Simulation summary

indium gallium oxide (amorphous, 1 In per 2 Ga), O atom (of a hydroxyl; neighbours Ga at 1.85 Å (which has 4 O), In at 2.20 Å (6 O); H at 1.003 Å; 1.0 Å from the defect) at interstitial H (charge +1; as a hydroxyl; nearest metals Ga at 2.4 Å, Ga at 2.5 Å, In at 2.6 Å, Ga at 2.9 Å and In at 3.3 Å); r2SCAN with a full core hole (remark: such values missed their lab check; a learned potential made the glass; includes a lasting rearrangement of the glass); O K-edge NEXAFS onset shift referenced to the same atom without the defect: 0.59 eV; O K-edge absorption centroid shift relative to the same atom without the defect: 0.60 eV